DFT results

Ti₂ReGa₂ (space group No. 127) was studied in optB86b-vdW, where its density of electronic states g(E) within roughly 0.2 eV on either side of the Fermi level equals 0.405 states/eV per atom.
MnRh2Al (space group P4/mmm) was studied in RPA@PBEsol (remark: doubtful: it includes the strain energy of another functional's geometry), where its enthalpy of formation equals -0.7 eV per atom.
Within rSCAN, NbSiSe (space group No. 129) ((001) in-plane biaxial strain of -1.6%) is found to have a density of electronic states g(E) within roughly 0.2 eV on either side of the Fermi level of 0.393 states/eV per atom.
Within HSE06, HfZr₂VN₄ (space group No. 8) (+0.75% [100] uniaxial strain) is found to have a net magnetic moment μ of 0.0 Bohr magnetons per atom.
In₂Al₅P₇ (space group No. 160) was studied in PET-OMAD-S (machine-learned potential), where its enthalpy of formation equals -0.4 eV per atom.
Within PBEsol+DMFT, Co9ZnGa2 (space group P4/mmm) (-4.5% biaxial strain in the (001) plane, other dimensions held) is found to have a calculated VBM–CBM gap of 0.0 eV.
GeSi₅C₆ (space group No. 115) was studied in GFN1-xTB (tight binding), where its elastic tensor component C33 equals 321.0 GPa, its elastic tensor component C44 equals 169.0 GPa, its VRH Poisson's ratio equals 0.227, its estimated Vickers hardness (empirical correlation) equals 20.01 GPa, its polycrystalline longitudinal elastic wave velocity vl equals 10.42 km/s and its transverse elastic wave velocity in the polycrystal equals 6.195 km/s.
TaCu₅ (space group No. 189) (+1% [0001] uniaxial strain) was studied in r2SCAN, where its cell length a equals 4.478 Å, its lattice parameter c equals 4.389 Å, its ρ equals 10.86 g/cc, its average nearest-neighbor distance ⟨dNN⟩ equals 2.573 Å, its shortest center-to-vertex distance in the Ta coordination polyhedron equals 2.586 Å and its longest Ta bond length in the first coordination shell equals 2.670 Å.
Within r2SCAN, willemite-type Zn₂GeO₄ ([0001] axis strained by -3%, remaining dimensions unchanged) is found to have a lowest zone-centre optic mode frequency (negative when imaginary) of 59.82 1/cm.
Within LDA, ZnTiF₆ (space group No. 163) is found to have a lowest zone-centre optic mode frequency (negative when imaginary) of 107.9 1/cm.
Within PBEsol, La₃NbO₇ (space group No. 62) is found to have a reciprocal of the direction-averaged inverse hole effective mass of 2.625 m_e.
Ta₄HfW₅ (space group No. 123) was studied in PET-OMat-S (machine-learned potential) (remark: without LO-TO splitting), where its highest Γ-point phonon frequency equals 185 1/cm.
Within HSE06, InSbO2 (space group R-3m) is found to have a density of electronic states g(E) within roughly 0.2 eV on either side of the Fermi level of 0.136 states/eV per atom.
LaRuMnSi₂ (space group No. 119) was studied in PBEsol, where its net magnetic moment μ equals 0.5 Bohr magnetons per atom.
Fe₃Co₃Ni₂ (space group No. 69) (with the lattice vectors of Fe₃Co₃Pd₂) was studied in HSE06, where its density of electronic states g(E) within roughly 0.2 eV on either side of the Fermi level equals 0.288 states/eV per atom, its spin polarization near EF equals -18.12 % and its maximum atom-resolved spin moment equals 3.400 μ_B.
Within SevenNet-0 (machine-learned potential), spinel MgCo₂O₄ is found to have a volume of 10 Å³ per atom.
Ga₂SiGeO₆ (space group No. 157) (3 GPa) was studied in PBEsol, where its effective mass of electrons equals 0.33 m_e.
W₂Sn₃S₃Se₇ (space group No. 156) was studied in rev-vdW-DF2, where its volume equals 23 Å³ per atom.
MnAu8Cu2 (space group C2/m) (-0.75% biaxial strain in the (100) plane) was studied in PBEsol, where its density of electronic states g(E) within roughly 0.4 eV on either side of the Fermi level equals 0.318 states/eV per atom, its spin polarization near EF equals -7.71 %, its maximum atom-resolved spin moment equals 4.016 μ_B, its strain energy Es equals 0.624 meV per atom and its average of the two in-plane principal stresses (tension taken as positive) equals -0.745 GPa.
Within rVV10, Fe₃SnSe₂ (space group No. 194) is found to have a Voigt–Reuss–Hill shear modulus of 19.96 GPa, a Young's modulus E in the Hill approximation of 53.18 GPa, an elastic tensor component C11 of 139.8 GPa, an elastic tensor component C12 of 98.06 GPa, an elastic tensor component C13 of 13.59 GPa and an elastic tensor component C33 of 50.48 GPa.
Within PBEsol+DMFT, Ni₂Co₃RuSi₄ (space group No. 10) is found to have a largest screened d-shell local moment in the paramagnetic phase of 0.127 μ_B, a max. d-shell μ_inst of 1.417 μ_B and a ratio of the quasiparticle effective mass to the band mass of 1.334.
Within r2SCAN+rVV10, In₂B₃N₃P₂ (space group No. 160) is found to have an enthalpy of formation of 0.0 eV per atom.
alpha-TiPt (+3% [010] uniaxial strain) was studied in PBEsol, where its density of electronic states g(E) within roughly 0.2 eV on either side of the Fermi level equals 1.153 states/eV per atom, its mean Fermi velocity ⟨vF⟩ equals 2.851 10⁵ m/s, its strain energy Es equals 12.97 meV per atom and its uniaxial stress (+ tensile, − compressive) equals 8.498 GPa.
Within PBEsol, Rb₂TlCl₅ (space group No. 107) (with the lattice vectors of Cs₂TlCl₅) is found to have a median optical excitation energy of 8.065 eV.